An O atom (of a hydroxyl; neighbours Zn at 2.00 Å (which has 5 O), Zn at 2.07 Å (4 O), In at 2.16 Å (6 O); H at 0.994 Å; 0.99 Å from the defect) at interstitial H (charge +1; as a hydroxyl; nearest metals Zn at 2.3 Å, Zn at 2.4 Å, Zn at 2.5 Å, In at 2.5 Å and In at 2.7 Å) in amorphous InGaZnO4 (1 eV broadening, energy scale calibrated to ZnO's measured peak) was studied in r²SCAN with a full core hole (remark: not checked against measurements; a learned potential made the glass), where its O K-edge absorption cross section at the 1st of 2 peaks equals 1.12 Mb and its O K-edge XAS peak cross-section (peak 2 of 2) equals 1.31 Mb.
Within r²SCAN with half a core hole, an O atom (neighbours In at 2.13 Å (which has 5 O), In at 2.15 Å (6 O), In at 2.19 Å (5 O), Zn at 2.24 Å (4 O)) in a-In–Ga–Zn–O with cation ratio In:Ga:Zn = 10:1:1 (undefected host, quenched structure no. 2, broadening width 1 eV, energies corrected to reproduce the experimental peak in ZnO) (remark: not checked against measurements; a learned potential made the glass) is found to have an O K-edge absorption cross section at the 1st of 3 peaks of 1.31 Mb, an O K-edge XAS peak cross-section (peak 2 of 3) of 0.87 Mb and a σ_peak (O K-edge XAS, peak 3 of 3) of 0.44 Mb.
Within r²SCAN with half a core hole, an O atom (neighbours In at 2.09 Å (which has 6 O), In at 2.09 Å (5 O), In at 2.23 Å (5 O); 3.59 Å from the defect) at an O vacancy (charge +2; the missing O was bonded to 3 In; nearest metals In at 2.5 Å, In at 2.9 Å, In at 3.2 Å, In at 3.6 Å and In at 3.8 Å) in amorphous In2O3 (1 eV broadening, energy scale calibrated to ZnO's measured peak) (remark: not checked against measurements; a learned potential made the glass; includes a lasting rearrangement of the glass) is found to have an O K-edge absorption cross section at the 1st of 4 peaks of 1.23 Mb, an O K-edge XAS peak cross-section (peak 2 of 4) of 0.74 Mb, a σ_peak (O K-edge XAS, peak 3 of 4) of 0.72 Mb and an absolute height of the 4th of 4 oxygen K-edge XAS peaks of 0.44 Mb.
Within LAK with a full core hole on r²SCAN geometries, an O atom (neighbours In at 2.04 Å (which has 6 O), In at 2.07 Å (6 O), In at 2.12 Å (6 O)) in a-In-Ga-O (cation ratio In:Ga = 3:1) (undefected host, quenched structure no. 3, broadening width 1 eV, energies corrected to reproduce the experimental peak in ZnO) (remark: not checked against measurements; a learned potential made the glass) is found to have an O K-edge absorption cross section at the 1st of 2 peaks of 0.94 Mb and an O K-edge XAS peak cross-section (peak 2 of 2) of 0.70 Mb.